DFT results

| Compound | System | Method | Remark | Result |
|---|---|---|---|---|
| Si3H8* → SiH3SiH2SiH2* + H* on NiSi2(111), Si-terminated, 7.8 CO nm⁻² precoverage | A = 1.15 nm² | rev-vdW-DF2 | the layer has a lower arrangement that the search missed; the surface itself rearranges; counts from the reactant's rearranged layer; the top may be too high, as its layer is in a higher form than the reactant's; the layer is metastable | dTS(Si-H), breaking bond 1.71 Å; magnitude of the imaginary vibrational wavenumber at the saddle point, slab kept rigid 246 cm^-1; q_Bader(ads) at the TS -0.12 e; ZPVE correction to the forward barrier height -0.05 eV |
| SiH2Cl2* → SiHCl2* + H* on O-precovered, Si-terminated tetragonal WSi2(112) (12.9 O/nm²) | A = 1.24 nm² | rev-vdW-DF2 | the barrier may be too high, as the path starts above the reactants' lowest state; the surface itself rearranges; the layer rearranges into a higher form than its reference, and a lower one may exist; may include a further rebuilding of the surface | dTS(Si-H), breaking bond 1.66 Å; magnitude of the imaginary vibrational wavenumber at the saddle point, slab kept rigid 174 cm^-1; q_Bader(ads) at the TS -0.27 e; ZPVE correction to the forward barrier height -0.05 eV |
| the reaction SiH2I2* → SiHI2* + H* on Ni/Si-terminated NiSi(111) precovered with 1.3 iPr-amd per nm² | 1.54 nm² cell, iPr-amd: N,N'-diisopropylacetamidinate | rev-vdW-DF2 | - | dTS(Si-H), breaking bond 1.59 Å; magnitude of the imaginary vibrational wavenumber at the saddle point, slab kept rigid 40 cm^-1; q_Bader(ads) at the TS -0.15 e; ZPVE correction to the forward barrier height -0.05 eV |
| dissociation of adsorbed SiH3N(CH3)2 into adsorbed SiH2N(CH3)2 and H on Co/Si-terminated CoSi(100) with 8.5 preadsorbed Cl atoms per nm² | A = 1.17 nm² | rev-vdW-DF2 | the surface itself rearranges; the layer rearranges into a higher form than its reference, and a lower one may exist | dTS(Si-H), breaking bond 2.44 Å; magnitude of the imaginary vibrational wavenumber at the saddle point, slab kept rigid 489 cm^-1; q_Bader(ads) at the TS 0.21 e; ZPVE correction to the forward barrier height -0.05 eV |
| surface reaction SiH4_ad → SiH3_ad + H_ad on Si-terminated TaSi2(10-12) in the presence of 6.5 coadsorbed I per nm² | A = 1.53 nm² | rev-vdW-DF2 | the barrier may be far too high, as the path may not begin at the reactant's lowest pose; the surface itself rearranges; the layer rearranges into a higher form than its reference, and a lower one may exist; the search may have missed a lower arrangement of the layer; getting through the layer probably has a higher barrier | dTS(Si-H), breaking bond 1.98 Å; magnitude of the imaginary vibrational wavenumber at the saddle point, slab kept rigid 229 cm^-1; q_Bader(ads) at the TS -0.99 e; ZPVE correction to the forward barrier height -0.10 eV |
| fragmentation of adsorbed SiH3N(CH3)2 into adsorbed SiH2N(CH3)2 and one hydrogen adatom on the Si-terminated (112) face of tetragonal MoSi2 with silicon predeposited at an areal density of 16.9 atoms/nm² | A = 1.24 nm² | rev-vdW-DF2 | the layer has a lower arrangement that the search missed; the surface itself rearranges; the layer rearranges into a lower form than its reference | dTS(Si-H), breaking bond 1.65 Å; magnitude of the imaginary vibrational wavenumber at the saddle point, slab kept rigid 193 cm^-1; q_Bader(ads) at the TS -0.43 e; ZPVE correction to the forward barrier height -0.09 eV |
| the reaction SiH2* → SiH* + H* on Pt(111) | - | rev-vdW-DF2 | the saddle is mainly another motion than the bond's breaking | dTS(Si-H), breaking bond 1.52 Å; magnitude of the imaginary vibrational wavenumber at the saddle point, slab kept rigid 138 cm^-1; q_Bader(ads) at the TS 1.03 e; ZPVE correction to the forward barrier height -0.03 eV |
| reaction SiH4* + I* → SiH3* + HI* on Si-terminated NbSi2(10-12) precovered with 5.2 I per nm² | A = 1.53 nm² | rev-vdW-DF2 | the barrier may be too high, as the path starts above the reactants' lowest state; the layer rearranges into a higher form than its reference, and a lower one may exist | dTS(Si-H), breaking bond 2.32 Å; H–I distance in the transition state, forming bond 1.74 Å; magnitude of the imaginary vibrational wavenumber at the saddle point, slab kept rigid 144 cm^-1; q_Bader(ads) at the TS -0.39 e; ZPVE correction to the forward barrier height -0.04 eV |
| the reaction SiH3N(CH3)2* → SiH2N(CH3)2* + H* on Si-terminated MnP-type RhSi(011) (axes b < a < c) precovered with 7.6 Cl per nm² | 1.58 nm² cell | rev-vdW-DF2 | the layer rearranges into a higher form than its reference, and a lower one may exist | dTS(Si-H), breaking bond 2.09 Å; magnitude of the imaginary vibrational wavenumber at the saddle point, slab kept rigid 371 cm^-1; q_Bader(ads) at the TS 0.19 e; ZPVE correction to the forward barrier height -0.06 eV |